DFT results

At the r2SCAN level, monoclinic Pd₄Nb₃C₃ [P2₁/m] shows a volume of 13.2 Å³ per atom.
According to r²SCAN+rVV10, monoclinic GaCl₂F [C2/m] has a density of 3.21 g/cm³, an energy above competing phases of 46 meV/atom and a cohesive energy of 3.48 eV/atom.
According to diffusion Monte Carlo on cohesion (with LDA's fixed nodes), α-TeO₂ [P4₁2₁2] has a cohesive energy by diffusion Monte Carlo of 3.50 eV per atom. As measured, it has a cohesive energy of 241.8 kcal/mol.
At the r2SCAN level, ScGeNbO6 [P-31m] shows a volume of 10.8 Å³ per atom.
According to r²SCAN+rVV10, hexagonal RuTiTeO₇ [P6₃mc] has a theoretical least direct gap of 0.57 eV.
At the PET-OMat, harmonic, on a structure that the potential relaxed and DFT didn't level, VCu2Bi [Pmm2] shows a lowest optical phonon at Γ (negative if imaginary) by a learned potential of 3 cm⁻¹, a highest phonon at Γ without the LO shift by a learned potential of 296 cm⁻¹, a lowest phonon among the waves that double the cell (negative if imaginary) by a learned potential of -14 cm⁻¹, a most imaginary phonon (negative, or 0 if there is none) by a learned potential of -14 cm⁻¹ and a top of the phonon spectrum by a learned potential of 296 cm⁻¹.
According to r2SCAN, the (211) face of cubic CoMnTi₂ [Fm3̄m] has a work function of 3.69 eV.
According to r2SCAN, the (013) surface of TiMnSi [Pnma] has a surface energy of 2.19 J/m².
At the r²SCAN+rVV10 level, orthorhombic Ge₃MoN₄ [Pmc2₁] shows a formation energy of -0.30 eV per atom.
According to r2SCAN, triclinic RuCaO₅ [P1] has a theoretical least direct gap of 0.94 eV.
According to r²SCAN+rVV10, CoTi2Te5 [P-31m] (remark: the magnetic order is undecided) has a magnetic moment of 0.04 μB per atom.
According to r²SCAN+rVV10, triclinic RuNbCrSe₆ [P1̄] has a density of 6.23 g/cm³, an energy above competing phases of 51 meV/atom, a cohesive energy of 4.42 eV/atom and a states at Fermi level of 0.35 per eV per atom.
At the r2SCAN level, monoclinic Zn₂CoSi [P2₁] shows a volume of 12.6 Å³ per atom.
According to r2SCAN, the (001) surface of Ga2TiO5 [Cmcm] has a surface energy of 1.09 J/m².
At the r2SCAN level, the (331) face of cubic Mn₁₂Ti₁₂N₅ [F4̄3m] shows a surface energy of 2.26 J/m².
According to r²SCAN+rVV10, hexagonal IrSb [P6₃/mmc] (no spin) has a formation energy of -0.22 eV per atom.
At the r2SCAN level, the (011̄2) face of trigonal Mn₃Cr₂H₅ [P3̄m1] shows a work function of 4.42 eV.
According to r²SCAN+rVV10, hexagonal RbB₄CN₃ [P6̄m2] has a density of 2.27 g/cm³, an energy above competing phases of 22 meV/atom and a cohesive energy of 6.35 eV/atom.
At the r²SCAN+rVV10 level, triclinic GaCuGeP₃ [P1] shows a formation energy of -0.21 eV per atom.
At the PBE0 level, monoclinic ordered Rb₀.₅Li₀.₅Cl [C2/c] shows a formation energy of -2.02 eV per atom.
At the r²SCAN+U level, monoclinic MnHgCu₃AsO₆ [C2] shows a formation energy of -1.03 eV per atom.
According to r2SCAN, LaYGa2O6 [I41/a] has a magnetic moment of 0.00 μB per atom.
According to r²SCAN+DMFT at 600 K with a fixed double counting, paramagnetic, tetragonal AuPd₄Fe₃ [P4/mmm] (double counting: fixed, bands: r2scan, kelvin: 600) has a paramagnet's gap by DMFT of 0.0 eV, a paramagnet's largest lasting local moment along one axis by DMFT of 2.87 μB and a largest instantaneous local moment along one axis by DMFT of 3.01 μB.
At the r²SCAN+U level, orthorhombic PdCuRbF₅ [Imma] shows a magnetic moment of 0.00 μB per atom.
According to r²SCAN+rVV10, monoclinic NbRuO₅ [P2₁/c] has a largest atomic moment of 1.26 μB, a magnetisation of 0.00 T, a size of the spin polarisation at Fermi level of 0.00 % and a lead of parallel spins over the best other order of -116 meV per magnetic atom.
According to PBEsol, monoclinic Ta₃TiC [P2₁/m] has a density of 13.31 g/cm³ and a states at Fermi level of 0.82 per eV per atom.
According to r²SCAN+rVV10, monoclinic NiZnY₂Se₅ [Cm] (remark: the magnetic order is undecided) has a largest atomic moment of 1.26 μB, a magnetisation of 0.00 T, a size of the spin polarisation at Fermi level of 29 % and a lead of parallel spins over the best other order of -41 meV per magnetic atom.
At the r2SCAN level, the (201) surface of Mg3MoN4 [C2/m] shows a surface energy of 0.87 J/m².
At the PBEsol+U+V (U and V by linear response) level, hematite (Fe₂O₃) (element: Fe) shows a largest moment of an atom by PBEsol+U+V of 3.83 μB.
According to r²SCAN+rVV10, orthorhombic MoInAuS₄ [Pca2₁] has a theoretical band gap of 0.00 eV.
At the r2SCAN level, the (110) face of orthorhombic Ba₂AsN₃ [Cmcm] (remark: perhaps lowered by a distortion) shows a surface energy of 0.67 J/m².
According to r2SCAN, tetragonal Ru₂Li₂Ge₂B [I4/mmm] has a formation energy of -0.26 eV per atom.